r2SCAN+rVV10 run on LiAlGeTe4 (I-4), (100) face finished: E_vac − E_VBM = 5.0 eV
r2SCAN+rVV10 run on Re3Se4Br (P21/c) finished: incompressibility = 25 GPa
r2SCAN+rVV10 run on Zn3Al2Te6 (P1), Vac_Al^0 defect, at the Al-rich extreme finished: E_f = 2.6 eV
r2SCAN meta-GGA run on Sr2GeS4 (Ama2), (010) face finished: γ_surf = 0.5 J m-2
r2SCAN meta-GGA run on CeCo2Ge2 (I4/mmm) finished: total magnetic moment per atom = 0.2 Bohr magnetons per atom
r2SCAN meta-GGA run on BaAu2Zn3 (C2/m), O_i defect finished: O binding energy (one added atom) = 3.45 eV, relaxation volume of one O interstitial = 7.3 Å3, change in the cell's net magnetic moment due to a single oxygen interstitial = 0.00 μB
HSE06 with spin-orbit coupling run on Sn2Te5 (C2/m) finished: calculated band gap = 0.7 eV
r2SCAN meta-GGA run on YHf3N4 (P63/mmc), H_i defect finished: H binding energy (one added atom) = -0.18 eV, relaxation volume of one H interstitial = 3.7 Å3, change in the cell's net magnetic moment due to a single hydrogen interstitial = 0.00 μB
r2SCAN meta-GGA run on Nb2VC3 (C2/m) finished: highest magnetic moment on any atom = 0.58 μB, μ0M = 0.00 T, abs((N_↑ − N_↓)/(N_↑ + N_↓)) at EF = 0.00 %, energy advantage of parallel spin alignment over the best alternative arrangement = -9 meV per magnetic atom
r2SCAN+rVV10 run on AgAlGeSe4 (I-4) finished: incompressibility = 41 GPa
r2SCAN meta-GGA run on Zr3AlC (Cmcm), dilute Mo solute finished: Mo solution energy E_sol = 0.79 eV, solution energy of Mo referenced to its chemical potential at saturation = 0.97 eV, misfit volume of Mo = -3.1 Å3
r2SCAN meta-GGA run on BaHfN2 (P4/nmm) finished: minimum splitting between the top two valence bands near the VBM = 0.00 eV, minimum eigenvalue of the hole effective-mass tensor = 0.61 mₑ, largest principal effective mass of holes = 3.59 mₑ, absolute VBM offset between spin channels = 0.00 eV, splitting between the top two valence bands at the VBM = 0.00 eV